DFT results

triclinic Al5GaN5As (#1), under biaxial strain of +2.4% in the (001) plane, other dimensions fixed / HSE06 / effective mass of electrons 0.25 mₑ
monoclinic MgSrO4 (#12), under 12 GPa pressure / r²SCAN / effective mass of electrons 0.81 mₑ
orthorhombic Cd4Zn4Se7Te (#25), [001], [100] shear strain component = +4.5% / r²SCAN / effective mass of electrons 0.11 mₑ
rhombohedral Hg2Mg5S4Se3 (#160) / r²SCAN / effective mass of electrons 0.19 mₑ
ThZrTiO6 (Cm), +1.6% uniaxial strain along [100] / r2SCAN+rVV10 (remark: doubtful) / effective mass of electrons 3.86 mₑ
rhombohedral YZn2SbO6 (#146) / TASK / effective mass of electrons 0.38 mₑ
monoclinic C4H9N7 (#11), under 2 GPa pressure / r2SCAN+rVV10 (remark: doubtful) / effective mass of electrons 2.96 mₑ
triclinic C8H14O4 (#1), under 1.5 GPa pressure / r2SCAN+D3(BJ) (remark: doubtful) / effective mass of electrons 5.84 mₑ
tetragonal ZrTiNi2Si2 (#115), fixed ZrTiPt2Si2 cell / r²SCAN (remark: doubtful) / effective mass of electrons 0.86 mₑ
InSnS3 (C2/m) / vdW-DF-cx / effective mass of electrons 0.27 mₑ
monoclinic Ba2MnP2O8 (#12), biaxial ε∥ = +1.6%, (001) plane / r²SCAN / effective mass of electrons 1.25 mₑ
triclinic BaK2GeSSe3 (#1) / LDA / effective mass of electrons 0.29 mₑ
orthorhombic Ca3YNP2 (#71), fixed Ca3LaNP2 cell / r²SCAN / effective mass of electrons 0.32 mₑ
triclinic TeSe3O (#1) / HSE06 / effective mass of electrons 0.87 mₑ
triclinic C18H16N2S4 (#2) / rVV10 / effective mass of electrons 1.01 mₑ
CuPt-ordered GaP0.5As0.5 (#160) / r²SCAN / effective mass of electrons 0.13 mₑ
monoclinic HfSiGe2O8 (#12) / revTPSS / effective mass of electrons 0.34 mₑ
Pb4CdSe2Te3 (I4mm) / PBEsol (remark: doubtful: the gap is so narrow that the bands may be inverted) / effective mass of electrons 0.15 mₑ
orthorhombic ZnGeN2 (Pna21), -1% uniaxial strain along [001] / PBEsol / effective mass of electrons 0.19 mₑ
orthorhombic C4H11NO2S (#31), [100], [001] shear strain component = +1.12% / HISS / effective mass of electrons 1.06 mₑ
Cs2InCl5 (P4/mmm) / LDA / effective mass of electrons 1.05 mₑ
LiTiIrSi (F-43m) / SCAN+rVV10 / effective mass of electrons 0.69 mₑ
rhombohedral LaZnPO (#166) / r²SCAN / effective mass of electrons 0.29 mₑ
sinoite (Si2N2O), [100], [010] shear strain component = +1.2% / HSE06 / effective mass of electrons 0.46 mₑ
tetragonal MgAg2ZrSe4 (#82), under biaxial strain of +3.6% in the (001) plane, other dimensions fixed / LDA / effective mass of electrons 0.70 mₑ
tetragonal BaCu2GeS4 (#121) / rSCAN (remark: doubtful) / effective mass of electrons 0.49 mₑ
tetragonal Li2RaSiSe4 (#121) / HSE06 / effective mass of electrons 0.40 mₑ
O1-NiO2, [11-20], [1-100] shear strain component = +1.12% / r2SCAN+rVV10 (remark: doubtful) / effective mass of electrons 0.76 mₑ
tetragonal CClSb (#107) / MVS / effective mass of electrons 1.30 mₑ
hexagonal NaCuS (#194) / r²SCAN / effective mass of electrons 0.17 mₑ
triclinic C8H6BrN3O2 (#2), biaxial ε∥ = -2.4%, (001) plane / r2SCAN+rVV10 (remark: doubtful) / effective mass of electrons 3.59 mₑ
monoclinic Al3GaGe4Se4 (#12) / LDA / effective mass of electrons 0.12 mₑ